Simulation summary

Crystal & System & Method & Remark & Result \\
\hline
the reaction HCO* → CH* + O* on Si-terminated C49-TiSi2(021) (axes a < c < b) & - & r2SCAN+rVV10//rev-vdW-DF2 & not checked against measurements & energy of reaction with all species adsorbed separately -2.06 eV \\
the gas-phase dissociative electron attachment e⁻ + c-C4F8 → c-C4F7 + F⁻ & parent molecule: octafluorocyclobutane & r2SCAN-D4//ωB97X-D3(BJ) & not checked against measurements & thermodynamic threshold (T = 0 K) 1.41 eV \\
Mo(N(CH3)2)4 adsorbed on Mo(110) precovered with 11.4 H per nm² & 1.75 nm² surface supercell & RPBE//rev-vdW-DF2 & the same calculation in rev-vdW-DF2 missed its lab check on clean surfaces; an adsorbed state may be short-lived & weakening of adsorption relative to the clean surface (positive if weaker) 0.90 eV \\
an extra Al atom in amorphous Si4O5N2 & charge 0, mean over cells' lowest sites & r²SCAN & this method missed its lab check; a learned potential made the glass; charge or spin leaves the guest in some cells & d$_{NN}$ of Al 1.75 Å \\